Simulation summary

DFT-HSE06 run on Cu₂CdSiS₂Se₂ [Fmm2, orthorhombic], at p = 1 GPa finished: lowest optical phonon frequency at Γ (imaginary shown as negative) = 53.23 cm-1
r2SCAN+D3(BJ) run on PdS₂Cl₆ [P-1, triclinic], at p = 4 GPa finished: lowest optical phonon frequency at Γ (imaginary shown as negative) = 66.19 cm-1
DFT-r2SCAN run on chalcopyrite CuGaSe₂, +1.6% strain applied along the [100] axis finished: lowest optical phonon frequency at Γ (imaginary shown as negative) = 64.90 cm-1
DFT-PBEsol run on Zn₂HfSiO₆ [R3, rhombohedral] finished: lowest optical phonon frequency at Γ (imaginary shown as negative) = 61.01 cm-1, one-third of the trace of the high-frequency dielectric tensor = 4.554, isotropically averaged refractive index n(λ → ∞) = 2.134, optical birefringence (extraordinary minus ordinary) = -0.034